{"formula": "Fe2B(101) with a Ti(0001) overlayer", "xc": "r2SCAN+rVV10", "smallest cross-interface atomic separation [angstrom]": 2.32}
{"formula": "ZnSTe (87.5% Te)/GaPSb (68.75% Sb) heterostructure on a (110) InP substrate", "xc": "HSE06 + spin-orbit coupling", "remark": "this method failed a lab check: barrier for electrons", "CBO (GaP0.3125Sb0.6875 relative to ZnS0.125Te0.875) [eV]": -0.505}
{"formula": "AuPb2/AlSb(110) contact", "xc": "r2SCAN with HSE06 band edges", "remark": "this method failed its lab check", "Schottky barrier height for electrons [eV]": 1.12, "Schottky barrier height for holes [eV]": 0.45}
{"formula": "Rh(111) with a LaMg2(111) overlayer", "xc": "r2SCAN+rVV10", "separation work [J/m2]": 3.94, "smallest cross-interface atomic separation [angstrom]": 2.37, "contact potential [eV]": -2.11}
{"formula": "HfB2/InAlAs2(110) contact", "xc": "r2SCAN with HSE06 band edges", "remark": "this method failed a lab check: a barrier's change between two contacts on one III–V crystal; this method failed a lab check: a barrier's change between two nitrides or other such compounds on Si or Ge", "Schottky barrier height for electrons [eV]": 0.53, "Schottky barrier height for holes [eV]": 0.83}
{"formula": "PtP2(100) with a PbBrF(001) overlayer", "xc": "r2SCAN+rVV10", "separation work [J/m2]": 0.61, "smallest cross-interface atomic separation [angstrom]": 2.74, "interface dipole potential [eV]": -0.03}
{"formula": "Ge→Si substitution at the NiGe(010)/Ge(001) junction interface", "case": "incorporated dose: 1.55x10^14 at/cm2", "xc": "r2SCAN", "remark": "the Fermi level reaches a band edge; an idealized interface; this method failed its lab check", "Schottky barrier height for electrons [eV]": 0.35, "p-type Schottky barrier height [eV]": 0.01}
{"formula": "I4/mmm Pa(101) on C2/m As2Te3(100)", "xc": "r2SCAN+rVV10", "smallest cross-interface atomic separation [angstrom]": 2.79, "interface dipole potential [eV]": -0.77}